Computed values

Within DFT (PBEsol), SrZnSn2 (space group P21/m) is found to have a volume per atom of 26.4 Å^3/atom.
A neutral missing Al atom (site 1 of 2) in IrCoNi2Al4 intermetallic (space group I4mm, No. 107) (32 atoms per supercell, pure elements as reference) was studied in DFT (PBEsol), where its energy of formation equals 2.75 eV.
Within DD-r2SCANH, Fe on the Al site in delafossite cuprous aluminate (space group R-3m, No. 166) (substitution level 1/16) (remark: doubtful) is found to have a calculated widest DOS gap near the Fermi level E_F of 2.726 eV.
Neutral antisite Si on the Ti sublattice in terbium titanium silicide TbTiSi (space group P4/nmm, No. 129) (24-site supercell) was studied in DFT (PBEsol), where its avg. 1NN radial relaxation around the defect (+ outward, − inward) equals -0.041 Å and its maximum change in position of a host atom equals 0.172 Å.
Sr2Ag6In (space group P-3m1) was studied in TM (remark: doubtful: it includes the strain energy of another functional's geometry), where its formation energy per atom equals -0.14 eV per atom.
Within PBEsol+U, the potassium lithium manganese chloride KLiMnCl6 (space group P312, No. 149) is found to have a max. atomic spin moment m_s of 3.349 μB.
Within MS-PBEl, the zirconium tantalum niobium nitride ZrTa2NbN4 (space group P4mm, No. 99) is found to have a density of electronic states g(E) within roughly 0.4 eV on either side of the Fermi level of 0.380 states/eV per atom.
As on the Al site in L21 MnCo2Al (substitution level 1/8) was studied in MACE-MPA-0 (machine-learned potential), where its ΔE_sub equals 0.64 eV.
Within HSE06+D3(BJ), a neutral missing Se atom (site 5 of 5) in zirconium tantalum platinum selenide ZrTa2Pt2Se10 (space group P-3m1, No. 164) (45 atoms per supercell, pure elements as reference) (remark: doubtful: it includes the strain energy of another functional's geometry) is found to have an energy of formation of 2.50 eV.
Within r2SCAN+rVV10, Mg8Ag6AlGa (space group I4/mmm) is found to have a density of electronic states g(E) within roughly 0.4 eV on either side of the Fermi level of 0.280 states/eV per atom.
Rh2AgZn3 intermetallic (space group P4/mmm, No. 123) was studied in SevenNet-0 (machine-learned potential) (remark: without LO-TO splitting), where its highest optical phonon frequency at Γ equals 190 cm⁻¹.
Within rev-vdW-DF2, a (001) film of barium copper selenide BaCuSe2 (thickness: approx. 9 Å, indexing: ordered cell) is found to have a work function Φ of 4.99 eV.
A (110) film of PdNiCu4 (about 9 Å thick, with Ag for the outermost Cu) was studied in r2SCAN meta-GGA, where its work function Φ equals 4.55 eV.
O on the N site (next to 2 W and 3 Zr) in zirconium tungsten nitride ZrWN2 (space group P-6m2, No. 187) (substitution level 1/16) was studied in HSE06 hybrid DFT, where its ΔE_sub equals -1.19 eV.
the scandium cobalt gallium germanide Sc8Co6GaGe (space group I4/mmm, No. 139) was studied in DFT (PBEsol), where its net magnetic moment μ equals 0.10 μ_B/atom.
Sr2La2O5 (space group Cmce) was studied in DFT (PBEsol), where its bulk modulus K equals 111 GPa.
Te on the Cl site in SrH12O6Cl2 (space group P321, No. 150) (substitution level 1/4) was studied in HISS, where its calculated widest DOS gap near the Fermi level E_F equals 2.740 eV, its calculated occupied-unoccupied gap equals 2.125 eV, its total spin magnetic moment of the cell equals 1 μB and its max. atomic spin moment m_s equals 0.422 μB.
Fe3CoPtNi3 intermetallic (space group Fmmm, No. 69) was studied in EAM (force field), where its bulk modulus K equals 168 GPa.
Within SevenNet-l3i5 (machine-learned potential), Te substituting for Se in Ni3Bi2Se2 (space group I213) (1 in 8) is found to have a ΔE_sub of 0.00 eV.
The (010) face of magnesium rhodium silicide Mg2Rh3Si (space group Cmmm, No. 65) (6.3 Å thick layer) was studied in r2SCAN+SOC, where its density of electronic states g(E) within roughly 0.2 eV on either side of the Fermi level equals 0.409 states/eV per atom.
The (010) face of platinum nickel germanide PtNiGe2 (space group P21/m, No. 11) (3.6 Å thick layer) was studied in PBEsol+DMFT, where its calculated E_gap equals 0.00 eV.
Within DFT-LDA, the (001) surface of ScZnSn (space group Pnma) (12.3 Å film) (remark: doubtful: it includes the strain energy of another functional's geometry) is found to have a surface energy γ of 1.38 J/m^2.
Pd3Pt3CoAl2 intermetallic (space group Cm, No. 8) was studied in r2SCAN meta-GGA (remark: doubtful: the run may have ended in a false, metastable or unconverged electronic or spin state), where its formation energy per atom equals -0.60 eV per atom.
Within MS-B86bl, the (110) face of Pt2PdCu3 intermetallic (space group P4/mmm, No. 123) (7.7 Å thick layer) (remark: doubtful) is found to have a density of electronic states g(E) within roughly 0.2 eV on either side of the Fermi level of 1.082 states/eV per atom.
Within r2SCAN meta-GGA, S on the O site (next to 2 B) in okayamalite (Ca2B2SiO7) (substitution level 1/28) is found to have a ΔE_sub of 6.47 eV.
Within PET-OMat-S (machine-learned potential), the (100) face of Au2Cu2Sn intermetallic (space group P4/mbm, No. 127) (6.9 Å thick layer) is found to have a surface energy γ of 0.78 J/m^2.
Within PET-OMat-S+D3(BJ) (machine-learned potential), a neutral Al vacancy (site 1 of 2) in Ga4Al2PAs5 (space group Pm) (24-atom cell, from the pure elements) is found to have an energy of formation of 3.50 eV.
The (010) surface of In3Ga2PAs4 (space group Cm) (4.2 Å film) was studied in DFT-LDA (remark: doubtful: it includes the strain energy of another functional's geometry), where its surface energy γ equals 0.60 J/m^2.
A sheet of CrMn3Te8 (space group R-3m) (2 layers) was studied in HSE03, where its net magnetic moment μ equals 0.95 μ_B/atom.
Bi substituting for Sb (site 3 of 3) in Mo2Sb3 (space group C2/m) (1 in 18) was studied in SOGGA (remark: doubtful: the average over energy may be far from the value at the Fermi level itself, and can even change the other way), where its density of electronic states g(E) within roughly 0.4 eV on either side of the Fermi level equals 0.500 states/eV per atom.
Within r2SCAN meta-GGA, the (101) face of RhCo4 intermetallic (space group I4/mmm, No. 139) (10.1 Å thick layer) is found to have a net magnetic moment μ of 1.70 μ_B/atom.
Bi on the Ca site in CaAl2O4 (monocalcium aluminate) (space group P21/m, No. 11) (substitution level 1/4) was studied in HSE12s, where its calculated widest DOS gap near the Fermi level E_F equals 2.840 eV, its calculated occupied-unoccupied gap equals 1.888 eV, its total spin magnetic moment of the cell equals 1 μB and its max. atomic spin moment m_s equals 0.406 μB.